{"formula": "Mg3CdTe4", "sg": "P-43m", "case": "Pb on Mg's site, an ordered alloy", "xc": "HSE06", "ZPL energy for electron capture by the +1 charge state [eV]": 1.93, "reorganisation energy λ for electron capture by a centre of charge +1 [eV]": 0.27, "avg. phonon energy (e⁻ capture at q = +1) [meV]": 21, "lower limit of the Huang-Rhys parameter for electron capture at q = +1": 12.9, "classical barrier for nonradiative electron capture in the +1 charge state [eV]": 2.59, "emission peak energy for radiative electron capture in charge state +1 [eV]": 1.66}
{"formula": "C-type Sc₂O₃", "case": "Co dopant on a Sc site (Co_Sc), 8a site, CN = 6 (O), d_avg = 2.12 Å", "xc": "r2SCAN with HSE06 band edges", "remark": "this method missed its lab check on levels", "ZPL energy for electron capture by the +1 charge state [eV]": 4.13, "reorganisation energy λ for electron capture by a centre of charge +1 [eV]": 0.66, "avg. phonon energy (e⁻ capture at q = +1) [meV]": 73, "lower limit of the Huang-Rhys parameter for electron capture at q = +1": 9.1, "classical barrier for nonradiative electron capture in the +1 charge state [eV]": 4.52, "emission FWHM at 300 K for electron capture in charge state +1 [eV]": 0.55}
{"formula": "ordered Ga₀.₈₇₅Al₀.₁₂₅As", "sg": "F-43m, no. 216", "case": "Ti dopant on an Al site (Ti_Al), ordered phase of the alloy", "xc": "HSE06", "remark": "this method missed its lab check on levels", "ZPL energy for electron capture by the +1 charge state [eV]": 1.15, "reorganisation energy λ for electron capture by a centre of charge +1 [eV]": 0.14, "avg. phonon energy (e⁻ capture at q = +1) [meV]": 28, "lower limit of the Huang-Rhys parameter for electron capture at q = +1": 4.9, "classical barrier for nonradiative electron capture in the +1 charge state [eV]": 1.90, "emission peak energy for radiative electron capture in charge state +1 [eV]": 1.01}
{"formula": "wurtzite BeO", "case": "Sc dopant on a Be site (Sc_Be)", "xc": "HSE06", "remark": "this method missed its lab check on levels", "zero-phonon line for hole capture in charge state 0 [eV]": 6.80, "lattice reorganization energy λ (h⁺ capture, initial q = 0) [eV]": 1.12, "average phonon energy ⟨ħω⟩ for hole trapping at a defect of charge 0 [meV]": 105, "Huang–Rhys factor S (lower bound, hole capture, q = 0)": 10.7, "classical hole capture barrier (q = 0) [eV]": 7.16, "photoluminescence peak energy for radiative recombination of a valence-band hole with the defect in charge state 0 [eV]": 5.67}
{"formula": "ordered AlSb₀.₁₂₅As₀.₈₇₅", "sg": "F-43m, no. 216", "case": "Sn dopant on an As site (Sn_As), ordered alloy, 24g site, CN = 4 (Al), mean bond 2.47 Å", "xc": "r2SCAN with HSE06 band edges", "remark": "this method missed its lab check on levels", "zero-phonon line for hole capture in charge state -1 [eV]": 0.85, "lattice reorganization energy λ (h⁺ capture, initial q = -1) [eV]": 0.18, "classical hole capture barrier (q = -1) [eV]": 0.65}
{"formula": "ordered Mg₀.₁₂₅Zn₀.₈₇₅Se", "sg": "F-43m, no. 216", "case": "Pd dopant on a Zn site (Pd_Zn), ordered alloy, Wyckoff position 4b, coordinated by 4 Se at an average distance of 2.47 Å", "xc": "HSE06", "zero-phonon line for hole capture in charge state -1 [eV]": 1.31, "lattice reorganization energy λ (h⁺ capture, initial q = -1) [eV]": 0.22, "average phonon energy ⟨ħω⟩ for hole trapping at a defect of charge -1 [meV]": 23, "Huang–Rhys factor S (lower bound, hole capture, q = -1)": 9.5, "classical hole capture barrier (q = -1) [eV]": 1.35, "photoluminescence peak energy for radiative recombination of a valence-band hole with the defect in charge state -1 [eV]": 1.09}
{"formula": "paratellurite (TeO₂)", "case": "interstitial Au (Auᵢ)", "xc": "r2SCAN with HSE06 band edges", "remark": "a lower state may be missing; the carriers may be the host's own", "ZPL energy for electron capture by the 0 charge state [eV]": 2.16, "reorganisation energy λ for electron capture by a centre of charge 0 [eV]": 0.85, "avg. phonon energy (e⁻ capture at q = 0) [meV]": 43, "lower limit of the Huang-Rhys parameter for electron capture at q = 0": 19.8, "classical barrier for nonradiative electron capture in the 0 charge state [eV]": 0.51, "emission FWHM at 300 K for electron capture in charge state 0 [eV]": 0.54}
{"formula": "InAlP2", "sg": "P-4m2", "case": "Ta on Al's site", "xc": "r2SCAN with HSE06 band edges", "zero-phonon line for hole capture in charge state 0 [eV]": 1.14, "lattice reorganization energy λ (h⁺ capture, initial q = 0) [eV]": 0.14, "emission FWHM at 300 K for hole capture in charge state 0 [eV]": 0.20}